crystal, system, theory, remark, "ZPVE correction to the permeation activation energy, F2 gas reference [eV]"
additional F atom in a-W4N, mean over cells, r²SCAN, "not checked against measurements; an unconverged hop may be higher; a cell of the glass isn't fully settled; the settled glass's own saddles weren't calculated, which makes the barrier unsure; a learned potential made the glass", 0.02